MACE-MPA-0 (machine-learned potential) predicts that Ga substituting for Al (next to 2 Ag, 6 Al and 4 Ta) in Ta2AgAl5 [P4/mmm] (1 in 20) has a ΔE_sub of 0.2 eV.